DFT-HSE06 predicts that Na on Si's site in GeSi3 (P-4m2) (an ordered alloy, on the 2g site with 2 Si + 2 Ge neighbours at a mean 2.38 Å) has a closest sodium–germanium distance, charge state -2 of 2.73 Å and a Δr(Na) from the lattice site, q = -2 of 0.99 Å. ωB97M-V//ωB97X-D3(BJ) gives gaseous GaH3(OH2) (name: aquatrihydridogallium) a H 1s character of the orbital vacated on vertical ionization of 66 %, a Ga 4p character of the orbital vacated on vertical ionization of 26 % and a root-mean-square (RMS) radius of the orbital from which the electron is removed in vertical ionization of 1.7 Å.